Simulation summary

We ran r2SCAN molecular dynamics on the recoil ejection of F from the surface of fluorinated α-Al2O3(0001), with 15.3 bridging F per nm² (kick 50° from the outward normal at a random open azimuth to the F atom, which has 2 F-Al bonds to the surface and is outermost, 1.37 nm² cell at 0 K, one trajectory after a recoil of 13.18 eV) and found that its perpendicular kinetic energy E⊥ of F at 67.16 fs is 1.32 eV.